Simulation summary

## amorphous InGaZnO_x (In/Ga/Zn molar ratio 3/2/1), O atom (neighbours Ga at 1.88 Å (which has 4 O), Ga at 1.90 Å (5 O), In at 2.41 Å (6 O), In at 2.43 Å (5 O); 2.47 Å from the defect) at interstitial H (charge -1; as H on metal; nearest metals In at 1.8 Å, Ga at 1.9 Å, Ga at 2.3 Å, In at 2.6 Å and Ga at 3.7 Å)
r2SCAN results
remark: not checked against measurements; a learned potential made the glass; usually not the lowest form at this charge; includes a lasting rearrangement of the glass; without the cell's charged background, about 0.2 eV higher per unit of positive charge; with the core hole its sign may differ
initial-state oxygen 1s core-electron binding energy minus its mean value in the film without defects: 0.23 eV
ΔEB(O 1s, initial state) with respect to the same site in the defect-free cell: -0.47 eV

## amorphous In-Ga-Zn oxide (In:Ga:Zn = 2:1:3), O atom (bonded to 2 In and 1 Zn; 2.92 Å from the defect) at interstitial H (charge -1; as a hydroxyl; nearest metals Zn at 2.6 Å, Zn at 2.6 Å, In at 2.6 Å, In at 2.8 Å and In at 2.8 Å)
r2SCAN results
remark: not checked against measurements; a learned potential made the glass; it may ionize in a larger cell; metals trap two of the electrons, and in HSE06 such forms are almost never as stable as charge +1; includes a lasting rearrangement of the glass; without the cell's charged background, about 0.2 eV higher per unit of positive charge; with the core hole its sign may differ
initial-state oxygen 1s core-electron binding energy minus its mean value in the film without defects: -0.39 eV
ΔEB(O 1s, initial state) with respect to the same site in the defect-free cell: -0.03 eV

## amorphous indium-zinc oxide (2:1 In:Zn), O atom (bonded to 3 In and 1 Zn; 3.28 Å from the defect) at an O vacancy holding one H (charge +1; as H on metal; the missing O was bonded to 3 In and 1 Zn; nearest metals Zn at 2.0 Å, In at 2.1 Å, In at 2.2 Å, In at 2.8 Å and In at 3.5 Å)
r2SCAN results
remark: not checked against measurements; a learned potential made the glass; without the cell's charged background, about 0.2 eV higher per unit of positive charge; with the core hole its sign may differ
initial-state oxygen 1s core-electron binding energy minus its mean value in the film without defects: -0.29 eV
ΔEB(O 1s, initial state) with respect to the same site in the defect-free cell: 0.16 eV

## amorphous InGaZnO_x (In/Ga/Zn molar ratio 3/1/1), O atom (bonded to 4 In; 3.21 Å from the defect) at an O vacancy (charge 0; the missing O was bonded to 4 In; nearest metals In at 1.9 Å, In at 2.3 Å, In at 2.6 Å, In at 2.6 Å and In at 2.8 Å)
r2SCAN results
remark: not checked against measurements; a learned potential made the glass; it may ionize in a larger cell; with the core hole its sign may differ
initial-state oxygen 1s core-electron binding energy minus its mean value in the film without defects: -0.13 eV
ΔEB(O 1s, initial state) with respect to the same site in the defect-free cell: -0.09 eV

## amorphous In-Ga oxide (In:Ga = 1:2), O atom (bonded to 3 In and 1 Ga; 3.10 Å from the defect) at an O vacancy (charge 0; the missing O was bonded to 2 In and 2 Ga; nearest metals In at 1.8 Å, Ga at 2.1 Å, Ga at 2.1 Å, In at 2.6 Å and Ga at 3.3 Å)
r2SCAN results
remark: not checked against measurements; a learned potential made the glass; with the core hole its sign may differ
initial-state oxygen 1s core-electron binding energy minus its mean value in the film without defects: -0.26 eV
ΔEB(O 1s, initial state) with respect to the same site in the defect-free cell: -0.18 eV

## amorphous InGaZnO_x (In/Ga/Zn molar ratio 10/1/1), O atom (bonded to 3 In and 1 Zn; 2.87 Å from the defect) at interstitial H (charge -1; as H on metal; nearest metals In at 1.8 Å, Zn at 2.7 Å, In at 2.9 Å, In at 3.3 Å and Ga at 3.3 Å)
r2SCAN results
remark: not checked against measurements; a learned potential made the glass; the structure isn't a minimum in HSE06; usually not the lowest form at this charge; without the cell's charged background, about 0.2 eV higher per unit of positive charge; with the core hole its sign may differ
initial-state oxygen 1s core-electron binding energy minus its mean value in the film without defects: -0.45 eV
ΔEB(O 1s, initial state) with respect to the same site in the defect-free cell: -0.05 eV

## amorphous In-Ga-Zn oxide (In:Ga:Zn = 2:3:1), O atom (bonded to 1 In, 2 Ga and 1 Zn; 3.93 Å from the defect) at interstitial H (charge -1; as a hydroxyl; nearest metals Ga at 2.3 Å, Ga at 2.4 Å, In at 2.7 Å, In at 2.8 Å and In at 3.0 Å)
r2SCAN results
remark: not checked against measurements; a learned potential made the glass; metals trap two of the electrons, and in HSE06 such forms are almost never as stable as charge +1; includes a lasting rearrangement of the glass; without the cell's charged background, about 0.2 eV higher per unit of positive charge; with the core hole its sign may differ
initial-state oxygen 1s core-electron binding energy minus its mean value in the film without defects: 0.46 eV
ΔEB(O 1s, initial state) with respect to the same site in the defect-free cell: -0.09 eV

## amorphous In-Ga-Zn oxide (In:Ga:Zn = 1:4:1), O atom (bonded to 3 Ga; 3.20 Å from the defect) at an O vacancy (charge +2; the missing O was bonded to 1 In, 1 Ga and 1 Zn; nearest metals Zn at 2.2 Å, In at 2.4 Å, Ga at 2.7 Å, Ga at 3.2 Å and Ga at 3.8 Å)
r2SCAN results
remark: not checked against measurements; a learned potential made the glass; without the cell's charged background, about 0.2 eV higher per unit of positive charge; with the core hole its sign may differ
initial-state oxygen 1s core-electron binding energy minus its mean value in the film without defects: -0.05 eV
ΔEB(O 1s, initial state) with respect to the same site in the defect-free cell: -0.04 eV

## amorphous gallium-zinc oxide (2:1 Ga:Zn), O atom (bonded to 3 Ga; 2.51 Å from the defect) at interstitial H (charge -1; as a hydroxyl; nearest metals Ga at 2.5 Å, Ga at 2.7 Å, Ga at 3.1 Å, Ga at 3.3 Å and Ga at 3.3 Å)
r2SCAN results
remark: not checked against measurements; a learned potential made the glass; metals trap two of the electrons; includes a lasting rearrangement of the glass; without the cell's charged background, about 0.2 eV higher per unit of positive charge; with the core hole its sign may differ
initial-state oxygen 1s core-electron binding energy minus its mean value in the film without defects: -0.07 eV
ΔEB(O 1s, initial state) with respect to the same site in the defect-free cell: 0.04 eV

## amorphous indium-zinc oxide (1:3 In:Zn), O atom (bonded to 1 In and 3 Zn; 3.51 Å from the defect) at an O vacancy holding one H (charge -1; as H on metal; the missing O was bonded to 1 In and 3 Zn; nearest metals Zn at 1.9 Å, Zn at 2.0 Å, Zn at 2.1 Å, In at 2.2 Å and Zn at 3.1 Å)
r2SCAN results
remark: not checked against measurements; a learned potential made the glass; it may ionize in a larger cell; metals trap two of the electrons, and in HSE06 such forms are almost never as stable as charge +1; without the cell's charged background, about 0.2 eV higher per unit of positive charge; with the core hole its sign may differ
initial-state oxygen 1s core-electron binding energy minus its mean value in the film without defects: -0.32 eV
ΔEB(O 1s, initial state) with respect to the same site in the defect-free cell: -0.15 eV

## amorphous In-Ga oxide (In:Ga = 1:5), O atom (bonded to 3 Ga; to 2 Ga without the defect; 3.54 Å from the defect) at interstitial H (charge -1; as a hydroxyl; nearest metals Ga at 2.5 Å, Ga at 2.6 Å, Ga at 2.8 Å, Ga at 3.0 Å and Ga at 3.2 Å)
r2SCAN results
remark: not checked against measurements; a learned potential made the glass; metals trap two of the electrons, and in HSE06 such forms are almost never as stable as charge +1; includes a lasting rearrangement of the glass; without the cell's charged background, about 0.2 eV higher per unit of positive charge; with the core hole its sign may differ
initial-state oxygen 1s core-electron binding energy minus its mean value in the film without defects: -0.55 eV
ΔEB(O 1s, initial state) with respect to the same site in the defect-free cell: 0.75 eV

## amorphous indium-gallium oxide (2:1 In:Ga), O atom (bonded to 1 In and 2 Ga; 3.37 Å from the defect) at an O vacancy (charge +2; the missing O was bonded to 2 In and 2 Ga; nearest metals In at 2.1 Å, Ga at 2.2 Å, In at 2.2 Å, Ga at 2.5 Å and Ga at 3.7 Å)
r2SCAN results
remark: not checked against measurements; a learned potential made the glass; without the cell's charged background, about 0.2 eV higher per unit of positive charge; with the core hole its sign may differ
initial-state oxygen 1s core-electron binding energy minus its mean value in the film without defects: 0.27 eV
ΔEB(O 1s, initial state) with respect to the same site in the defect-free cell: 0.32 eV

## amorphous indium-zinc oxide (5:1 In:Zn), O atom (bonded to 4 In; 3.37 Å from the defect) at an O vacancy (charge +2; the missing O was bonded to 4 In; nearest metals In at 2.1 Å, In at 2.4 Å, In at 2.6 Å, In at 3.1 Å and In at 3.1 Å)
r2SCAN results
remark: not checked against measurements; a learned potential made the glass; without the cell's charged background, about 0.2 eV higher per unit of positive charge; with the core hole its sign may differ
initial-state oxygen 1s core-electron binding energy minus its mean value in the film without defects: -0.03 eV
ΔEB(O 1s, initial state) with respect to the same site in the defect-free cell: 0.28 eV

## amorphous gallium-zinc oxide (1:1 Ga:Zn), O atom (bonded to 2 Ga and 2 Zn; to 1 Ga and 3 Zn without the defect; 3.52 Å from the defect) at interstitial H (charge -1; as a hydroxyl; nearest metals Zn at 2.4 Å, Zn at 2.5 Å, Ga at 2.6 Å, Ga at 2.7 Å and Zn at 2.7 Å)
r2SCAN results
remark: not checked against measurements; a learned potential made the glass; metals trap two of the electrons; includes a lasting rearrangement of the glass; without the cell's charged background, about 0.2 eV higher per unit of positive charge; with the core hole its sign may differ
initial-state oxygen 1s core-electron binding energy minus its mean value in the film without defects: -0.55 eV
ΔEB(O 1s, initial state) with respect to the same site in the defect-free cell: -0.77 eV

## reduced-density amorphous InGaZnO4 (ρ = 5.24 g cm⁻³), O atom (bonded to 1 In and 2 Ga; to 1 In, 2 Ga and 1 Zn without the defect; 3.29 Å from the defect) at an O vacancy with one H 2.3 Å away (charge +1; as H on metal; the missing O was bonded to 1 In, 1 Ga and 1 Zn; the metals nearest to the vacant site are In at 2.1 Å, Zn at 2.4 Å, Ga at 3.3 Å, In at 3.5 Å and Zn at 3.7 Å)
r2SCAN results
remark: not checked against measurements; a learned potential made the glass; includes a lasting rearrangement of the glass; without the cell's charged background, about 0.2 eV higher per unit of positive charge; with the core hole its sign may differ
initial-state oxygen 1s core-electron binding energy minus its mean value in the film without defects: -0.11 eV
ΔEB(O 1s, initial state) with respect to the same site in the defect-free cell: -0.14 eV